DFT results

Formula	Symmetry	System	Theory	Remark	Hole mass (harmonic mean over directions) [m_e]
CsIF6 (cesium hexafluoroiodate(V))	R-3	-	r²SCAN+SOC	doubtful	4.444
Bi2STeI2	Pm	atomically thin sheet, 1-layer-thick film	LDA	-	0.657